{"compound": "tetragonal zircon bismuth vanadate (110) surface", "system": "t_film = 5.2 Å", "method": "HSEsol", "calculated band gap [eV]": 4.69}